Simulation summary

| Compound | System | Functional | Remark | ⁶⁷Zn NMR quadrupolar coupling parameter C_Q [MHz] |
|---|---|---|---|---|
| amorphous In-Ga-Zn-O (In:Ga:Zn = 1:1:2) | Zn atom (bonded to 4 O; 3.72 Å from the defect) at an O vacancy (charge +2; the missing O was bonded to 1 In and 2 Zn; nearest metals Zn at 2.0 Å, Zn at 2.4 Å, In at 2.7 Å, Ga at 3.1 Å and Ga at 3.5 Å) | HSE06 on r2SCAN geometries | such values missed their lab check; a learned potential made the glass | 47.5 |